DFT results

a photodiode's simulation (drift-diffusion, with HSE06's gap and AMSET on r2SCAN's bands) run on CdSe (cadmium selenide) [Pa-3], wavelength: 630, thickness: 500, diameter: 5, bias: 0, gap: HSE06, bands: semilocal finished: photodiode f_3dB = 19.89 GHz, QE at 630 nm = 94 %, bandwidth-efficiency product (BEP) = 18.74 GHz, saturation photocurrent density = 789.9 A/cm²
a photodiode's simulation (drift-diffusion, with HSE06's gap and AMSET on r2SCAN's bands) run on BiIn2S4 [P4/nnc], wavelength: 355, thickness: 2000, diameter: 80, bias: 5, gap: HSE06, bands: semilocal finished: photodiode f_3dB = 0.36 GHz, QE at 355 nm = 100 %, bandwidth-efficiency product (BEP) = 0.36 GHz, saturation photocurrent density = 34.2 A/cm²